Calculated properties

Compound & Case & Functional & Remark & Result \\
\hline
(2×2) phase of fcc-site O on Ir(111) at 1/4 ML coverage & C atom (in C4CrO4; bonded to O and Cr, and to 2 Ir of the surface) of reacted Cr(CO)6 (split into C4CrO4 (on Ir), CO2 (with O from the slab, with no bond to the surface) and CO (on Ir)), coverage 0.98 per nm² & r2SCAN+rVV10 & other products may be lower & bonded C–O distance 1.21 Å; bonded C–Cr distance 1.88 Å; distance from C to the nearest surface Ir atom 2.12 Å; d_max(C–Ir_surf) 2.53 Å; vertical distance above the highest heavy atom of the adsorbate-free surface 0.6 Å \\
amorphous SiO2 slab with 2.1 –OSiMe3/nm² and 2.1 OH/nm² on its surface & C atom (in CO; bonded to O, and to C and Si of the surface) of reacted CO (turned into C2H3O (with CH3 from the slab, on Si)), coverage 0.69 per nm² & r2SCAN+rVV10 & one small patch, and a learned potential made the glass; the surface is metastable, as it has a lower form; other products may be lower & bonded C–O distance 1.22 Å; C–C(surface) bond distance 1.50 Å; interatomic distance of the C-Si bond (adsorbate to substrate) 1.92 Å; vertical distance above the highest heavy atom of the adsorbate-free surface -0.3 Å \\